When GaN (cubic, F-43m) at ambient pressure is measured, the band gap is 3.23 eV (300 K). With DFT (PBE), we obtain for zinc-blende GaN (space group F-43m) (at 3 GPa) a calculated smallest direct gap of 1.654 eV.